Formula & Case & Method & Remark & Result \\
\hline
non-crystalline Ga-Zn oxide of metal composition Ga:Zn = 1:1 & O atom (bonded to 2 Ga and 1 Zn; 3.04 Å from the defect) at an O vacancy (charge +2; the missing O was bonded to 2 Ga and 1 Zn; nearest metals Ga at 2.0 Å, Ga at 2.4 Å, Zn at 2.7 Å, Ga at 3.5 Å and Ga at 3.7 Å) & r2SCAN & such values missed their lab check; a learned potential made the glass; the sign means little, as η is near 1 & ¹⁷O quadrupole coupling C_Q (eQV_zz/h) 5.08 MHz; η_Q 0.95 \\
amorphous phase of In-Ga-Zn-O with 5:1:3 cation stoichiometry & O atom (bonded to 2 In and 1 Zn; 3.88 Å from the defect) at interstitial H (charge -1; as a hydroxyl; nearest metals In at 2.5 Å, In at 2.5 Å, Zn at 2.5 Å, In at 2.6 Å and In at 2.7 Å) & LAK on r2SCAN geometries & such values missed their lab check; a learned potential made the glass; it may ionize in a larger cell; metals trap two of the electrons, and in HSE06 such forms are almost never as stable as charge +1; includes a lasting rearrangement of the glass & ¹⁷O quadrupole coupling C_Q (eQV_zz/h) 4.27 MHz \\
amorphous In-Ga-Zn oxide (In:Ga:Zn = 5:1:6) & O atom (bonded to 2 In and 2 Zn; 3.61 Å from the defect) at an O vacancy (charge 0; the missing O was bonded to 2 In and 2 Zn; nearest metals In at 1.7 Å, Zn at 1.7 Å, In at 2.4 Å, Zn at 2.7 Å and Zn at 3.1 Å) & LAK on r2SCAN geometries & such values missed their lab check; a learned potential made the glass & ¹⁷O quadrupole coupling C_Q (eQV_zz/h) 1.77 MHz \\
amorphous In-Ga-Zn oxide (In:Ga:Zn = 3:1:1) & O atom (bonded to 1 In and 2 Ga at 1.82 to 2.30 Å), defect-free, quenched sample 6 & HSE06 on r2SCAN geometries & such values missed their lab check; a learned potential made the glass & ¹⁷O quadrupole coupling C_Q (eQV_zz/h) 5.43 MHz \\
amorphous InGaZnO4 & O atom (bonded to 2 Ga and 2 Zn; 3.76 Å from the defect) at an O vacancy with one H 2.4 Å away (charge -1; as H on metal; the missing O was bonded to 3 In and 1 Ga; the metals nearest to the vacant site are Ga at 1.4 Å, In at 1.9 Å, In at 2.1 Å, In at 2.5 Å and Ga at 3.4 Å) & r2SCAN & such values missed their lab check; a learned potential made the glass; it may ionize in a larger cell; metals trap two of the electrons, and in HSE06 such forms are almost never as stable as charge +1; the sign means little, as η is near 1 & ¹⁷O quadrupole coupling C_Q (eQV_zz/h) 2.86 MHz; η_Q 0.98 \\
amorphous In-Ga oxide (In:Ga = 1:5) & O atom (bonded to 2 In and 1 Ga; 2.90 Å from the defect) at an O vacancy holding two H (charge +2; as one H on metal and a hydroxyl; the missing O was bonded to 1 In and 2 Ga; nearest metals Ga at 1.8 Å, Ga at 1.9 Å, In at 2.5 Å, Ga at 3.2 Å and Ga at 3.6 Å) & HSE06 on r2SCAN geometries & such values missed their lab check; a learned potential made the glass; the sign means little, as η is near 1 & ¹⁷O quadrupole coupling C_Q (eQV_zz/h) 5.05 MHz \\
amorphous In-Ga-Zn oxide (In:Ga:Zn = 2:1:2) & O atom (bonded to 1 In, 1 Ga and 1 Zn; to 2 In, 1 Ga and 1 Zn without the defect; 2.43 Å from the defect) at an O vacancy holding two H (charge +2; as one H on metal and a hydroxyl; the missing O was bonded to 2 In and 1 Zn; nearest metals In at 1.8 Å, Zn at 2.5 Å, Zn at 2.7 Å, In at 2.8 Å and Zn at 3.2 Å) & HSE06 on r2SCAN geometries & such values missed their lab check; a learned potential made the glass; the structure isn't a minimum in HSE06; includes a lasting rearrangement of the glass & ¹⁷O quadrupole coupling C_Q (eQV_zz/h) 4.74 MHz \\
non-crystalline In-Zn oxide of metal composition In:Zn = 1:2 & O atom (bonded to 4 Zn; 2.78 Å from the defect) at interstitial H (charge +1; as a hydroxyl; nearest metals Zn at 2.4 Å, Zn at 2.5 Å, Zn at 2.6 Å, Zn at 2.7 Å and In at 2.7 Å) & r2SCAN & such values missed their lab check; a learned potential made the glass & ¹⁷O quadrupole coupling C_Q (eQV_zz/h) 4.49 MHz; η_Q 0.06 \\
amorphous phase of In-Ga-Zn-O with 1:4:1 cation stoichiometry & O atom (bonded to 2 In and 1 Ga; 3.05 Å from the defect) at interstitial H (charge -1; as a hydroxyl; nearest metals Zn at 2.7 Å, In at 2.7 Å, In at 3.1 Å, Zn at 3.2 Å and Ga at 3.3 Å) & HSE06 on r2SCAN geometries & such values missed their lab check; a learned potential made the glass; metals trap two of the electrons, and in HSE06 such forms are almost never as stable as charge +1 & ¹⁷O quadrupole coupling C_Q (eQV_zz/h) 4.72 MHz \\
non-crystalline In-Zn oxide of metal composition In:Zn = 5:1 & O atom (bonded to 2 In and 2 Zn at 1.98 to 2.40 Å), quenched, defect-free, sample ID 7 & HSE06 on r2SCAN geometries & such values missed their lab check; a learned potential made the glass; the sign means little, as η is near 1 & ¹⁷O quadrupole coupling C_Q (eQV_zz/h) 2.42 MHz \\
amorphous phase of In-Ga-Zn-O with 10:1:1 cation stoichiometry & O atom (bonded to 4 In and 1 Zn; to 3 In without the defect; 3.55 Å from the defect) at an O vacancy holding one H (charge -1; as H on metal; the missing O was bonded to 2 In and 1 Ga; nearest metals In at 1.6 Å, In at 2.1 Å, Ga at 2.4 Å, Zn at 3.6 Å and In at 3.9 Å) & LAK on r2SCAN geometries & such values missed their lab check; a learned potential made the glass; it may ionize in a larger cell; metals trap two of the electrons, and in HSE06 such forms are almost never as stable as charge +1 & ¹⁷O quadrupole coupling C_Q (eQV_zz/h) 3.76 MHz \\
amorphous phase of In-Ga-Zn-O with 2:1:3 cation stoichiometry & O atom (bonded to 4 In; 3.74 Å from the defect) at interstitial H (charge +1; as a hydroxyl; nearest metals In at 2.5 Å, Zn at 2.6 Å, In at 2.6 Å, Zn at 2.7 Å and Zn at 2.8 Å) & LAK on r2SCAN geometries & such values missed their lab check; a learned potential made the glass & ¹⁷O quadrupole coupling C_Q (eQV_zz/h) -1.28 MHz \\
amorphous In-Ga-Zn oxide (In:Ga:Zn = 1:3:2) & O atom (bonded to 1 In, 1 Ga and 2 Zn; 3.03 Å from the defect) at an O vacancy (charge 0; the missing O was bonded to 1 In, 1 Ga and 2 Zn; nearest metals In at 1.5 Å, Zn at 1.8 Å, Ga at 2.0 Å, Zn at 2.5 Å and Ga at 3.6 Å) & LAK on r2SCAN geometries & such values missed their lab check; a learned potential made the glass & ¹⁷O quadrupole coupling C_Q (eQV_zz/h) 2.52 MHz \\
non-crystalline Ga-Zn oxide of metal composition Ga:Zn = 5:1 & O atom (bonded to 3 Ga; 3.58 Å from the defect) at an O vacancy (charge +2; the missing O was bonded to 3 Ga; nearest metals Ga at 2.0 Å, Ga at 2.2 Å, Ga at 2.2 Å, Ga at 3.1 Å and Ga at 3.6 Å) & r2SCAN & such values missed their lab check; a learned potential made the glass; the sign means little, as η is near 1 & ¹⁷O quadrupole coupling C_Q (eQV_zz/h) -3.81 MHz; η_Q 0.92 \\
amorphous phase of In-Ga-Zn-O with 1:2:1 cation stoichiometry & O atom (bonded to 2 Ga and 1 Zn; 2.80 Å from the defect) at an O vacancy with one H 3.9 Å away (charge -1; as H on metal; the missing O was bonded to 2 Ga and 1 Zn; the metals nearest to the vacant site are Ga at 1.3 Å, Ga at 2.1 Å, In at 2.1 Å, Ga at 3.3 Å and Ga at 3.4 Å) & r2SCAN & such values missed their lab check; a learned potential made the glass; metals trap two of the electrons, and in HSE06 such forms are almost never as stable as charge +1 & ¹⁷O quadrupole coupling C_Q (eQV_zz/h) 5.70 MHz; η_Q 0.43 \\
non-crystalline In-Ga oxide of metal composition In:Ga = 1:2 & O atom (bonded to 3 Ga; 3.59 Å from the defect) at interstitial H (charge +1; as a hydroxyl; nearest metals Ga at 2.5 Å, Ga at 2.6 Å, Ga at 2.8 Å, Ga at 2.9 Å and In at 3.1 Å) & LAK on r2SCAN geometries & such values missed their lab check; a learned potential made the glass; includes a lasting rearrangement of the glass & ¹⁷O quadrupole coupling C_Q (eQV_zz/h) 4.99 MHz \\